Calculated properties

compound & space group & case & theory & specific surface energy [J m⁻²] \\
\hline
tetragonal BiScO₄ & I4₁md, #109 & (100) surface plane & r²SCAN & 1.02 \\